[DFT-PBE] La₄O₄SSe (space group P2/m), +1.2% equibiaxial strain in (001): hole mass (harmonic mean over directions) = 1.184 m_e, energy relative to the unstrained cell = 2.894 meV/atom, mean in-plane stress, positive in tension = 1.840 GPa
[optB86b-vdW] HgO₄Sn₂Zn (space group P4/nmm): density of states within about 0.4 eV of the Fermi level = 0.211 states/eV per atom
[DFT-PBEsol] TaSi5C5Sn (space group Cm): energy of formation = 0.17 eV/atom
[DFT-PBEsol] Cl₃In₄N₃ (space group Cm), -0.5% equibiaxial strain in (001) (remark: doubtful: the gap is so narrow that the bands may be crossed or inverted): calculated band gap = 0.14 eV
[DFT-PBEsol] AlCu (space group P-6m2): lattice constant a = 2.759 Å, lattice constant c = 4.046 Å, density = 5.637 g/cm³, mean distance to the nearest neighbour = 2.575 Å, shortest distance from Al to its first shell of neighbours = 2.575 Å, longest distance from Al to its first shell of neighbours = 2.759 Å; vs experiment: AlCu (body-centered orthorhombic): density = 5.13 g/cm³
[DFT (LDA)] CoH₆V₂Y (space group Amm2), keeping the ScV₂CoH₆ lattice: mean distance to the nearest neighbour = 1.664 Å, mean distance from the Y site to its 7 nearest neighbours = 2.109 Å
[PBE+D3(BJ)] Cd₂S₃SeZn₂ (space group P3m1), [1-100] axis strained uniaxially by +3.6%: volume = 23.0 Å³/atom
[DFT (LDA)] CaCuGeSe3 (space group P-6): density of states within about 0.2 eV of the Fermi level = 0.359 states/eV per atom